Computed values

hydroxylated (0001) surface of α-Al2O3 with a bridging OH density of 15.3 nm⁻², Ta atom (in Br5Ta; bonded to 5 Br, and to O of the surface) of reacted TaBr5 (turned into Br5HOTa (with OH from the slab, with no bond to the surface)), coverage = 0.73/nm2 by r2SCAN ΔSCF on r2SCAN+rVV10 geometries (remark: not checked against measurements; other products may be lower; less sure for a transition metal in a compound) => initial-state part of BE(Ta 4f7/2) − BE(4f7/2 of Ta bonded to 5 Br in TaBr5 gas) -1.66 eV